- InGa2P4H3 [Cmc21]: HSE06 magnetic moment 0.00 μB/atom
- CsSrAs [P-62m]: r2SCAN+rVV10 magnetic moment 0.00 μB/atom
- TaH2 (tantalum dihydride) [Pnma]: r2SCAN magnetic moment 0.00 μB/atom
- CsTlTe [P3m1]: r2SCAN+rVV10 magnetic moment 0.00 μB/atom
- CsCdP [P63/mmc]: HSE06 magnetic moment 0.00 μB/atom
- NaGaTeS [Ima2]: r2SCAN+rVV10 magnetic moment 0.00 μB/atom
- Na2GeTe3 [Cmc21]: r2SCAN+rVV10 magnetic moment 0.00 μB/atom
- SrRhH2 [P4/mmm]: r2SCAN magnetic moment 0.00 μB/atom
- KGaAs [P-6m2]: r2SCAN magnetic moment 0.00 μB/atom
- NaBa2O [I4/mcm]: PBEsol magnetic moment 0.00 μB/atom
- MgPdZn [Pnma]: r2SCAN magnetic moment 0.00 μB/atom
- Li2RhGa [F-43m]: r2SCAN magnetic moment 0.00 μB/atom
- AlTeBr7 [P213]: r2SCAN+D4 magnetic moment 0.00 μB/atom
- Li3YBi2S6 [P-3m1]: r2SCAN+D4 magnetic moment 0.00 μB/atom
- Th2Ag2TlPb [P3m1]: r2SCAN magnetic moment 0.00 μB/atom
- NaGeSbO5 [C2/c]: HSE06 magnetic moment 0.00 μB/atom
- Ge2SiTe3 [P3m1]: r2SCAN magnetic moment 0.00 μB/atom
- LiCuSn [P63/mmc]: PBEsol magnetic moment 0.00 μB/atom
- CaYPd4Au2 [Pmm2]: r2SCAN magnetic moment 0.00 μB/atom
- Sr2ZnAs2 [Pmmn]: HSE06 magnetic moment 0.00 μB/atom
- NaLiRa2F6 [P4/mmm]: r2SCAN magnetic moment 0.00 μB/atom
- LaIn3 [Pm-3m]: r2SCAN magnetic moment 0.00 μB/atom
- NaAgY2S4 [R-3m]: r2SCAN magnetic moment 0.00 μB/atom
- LaYO2Se [P3m1]: r2SCAN magnetic moment 0.00 μB/atom
- K2AgNbO4 [Amm2]: r2SCAN+rVV10 magnetic moment 0.00 μB/atom
- TaVH4 [P3m1]: r2SCAN magnetic moment 0.00 μB/atom
- KTlSe [Pnma]: r2SCAN magnetic moment 0.00 μB/atom
- CaICl (calcium chloride iodide) [P3m1]: rev-vdW-DF2 magnetic moment 0.00 μB/atom
- Sc2Rh3In [P-3m1]: PBEsol magnetic moment 0.00 μB/atom
- NaBaH3 [R-3c]: r2SCAN magnetic moment 0.00 μB/atom
- Sr2RhH6 [Fm-3m]: r2SCAN magnetic moment 0.00 μB/atom
- LaAgSb2 [I4/mmm]: r2SCAN+rVV10 magnetic moment 0.00 μB/atom